Simulation summary

Task: estimate the r²SCAN+D3(BJ)-ATM result for Pd2Pt8Rh (No. 12).
Answer: D(E) averaged from about 0.4 eV below to about 0.4 eV above E_F 1.497 states/eV per atom

Task: estimate the HSE06+D3(BJ) result for an I-on-S substitution (site 1 of 2) in Pt2SSe2Te (No. 8) (1-in-6 replacement).
Answer: D(E) averaged from about 0.4 eV below to about 0.4 eV above E_F 0.194 states/eV per atom

Q: What does SG4 give for a Zn-on-Pd substitution (site 3 of 4) in keithconnite (Pd20Te7) (1-in-20 replacement)?
A: The D(E) averaged from about 0.4 eV below to about 0.4 eV above E_F is 0.438 states/eV per atom.

Q: What does LDA give for HfAg4 (I4/mmm)?
A: The D(E) averaged from about 0.4 eV below to about 0.4 eV above E_F is 0.508 states/eV per atom.

Task: estimate the r²SCAN+SOC result for a neutral Ta-on-Ti antisite defect in C6Ta3Ti2W (No. 2) (supercell of 24 atoms).
Answer: D(E) averaged from about 0.4 eV below to about 0.4 eV above E_F 0.292 states/eV per atom

Q: What does r2SCAN give for N substituting for C (next to 3 Si and 1 Ti) in NbTi2Si2C5 (P3m1) (1 in 15)?
A: The D(E) averaged from about 0.4 eV below to about 0.4 eV above E_F is 0.335 states/eV per atom.

Q: What does r2SCAN give for Si on a lattice site (14-fold site) in chromium (No. 223) (1-in-32 replacement)?
A: The D(E) averaged from about 0.4 eV below to about 0.4 eV above E_F is 0.730 states/eV per atom.

Task: estimate the r²SCAN+SOC result for Ge2MgRh2Sr (No. 99).
Answer: D(E) averaged from about 0.4 eV below to about 0.4 eV above E_F 0.379 states/eV per atom

Q: What does r2SCAN give for Y3PtAl3Si2 (P-62m)?
A: The D(E) averaged from about 0.4 eV below to about 0.4 eV above E_F is 0.355 states/eV per atom.

Q: What does r2SCAN give for Ag8BiCa2Sb (No. 115)?
A: The D(E) averaged from about 0.4 eV below to about 0.4 eV above E_F is 0.339 states/eV per atom and the enthalpy of mixing ΔH_mix from the F-43m end members CaAg4Bi and CaAg4Sb is -1.182 meV atom⁻¹.

Task: estimate the PBEsol result for Zr6InC (R-3).
Answer: D(E) averaged from about 0.4 eV below to about 0.4 eV above E_F 0.995 states/eV per atom

Q: What does PBEsol give for ScTe (P63/mmc)?
A: The D(E) averaged from about 0.4 eV below to about 0.4 eV above E_F is 0.618 states/eV per atom.

Task: estimate the PBEsol result for a neutral V-on-Ti antisite (site 3 of 3) in HfTi3VN5 (Cm) (30-atom cell).
Answer: D(E) averaged from about 0.4 eV below to about 0.4 eV above E_F 0.433 states/eV per atom

Q: What does PBEsol give for a neutral Cu-on-Ga antisite defect (site 3 of 3) in Cu6Ga6Zr (No. 12) (supercell of 26 atoms)?
A: The D(E) averaged from about 0.4 eV below to about 0.4 eV above E_F is 0.294 states/eV per atom.

Q: What does N12 give for BaCuZnAl (R3m)?
A: The D(E) averaged from about 0.4 eV below to about 0.4 eV above E_F is 0.531 states/eV per atom.

Q: What does HISS give for Al substituting for Si (site 4 of 5) in GeSi5C6 (Cm) (10% Al)?
A: The D(E) averaged from about 0.4 eV below to about 0.4 eV above E_F is 0.029 states/eV per atom.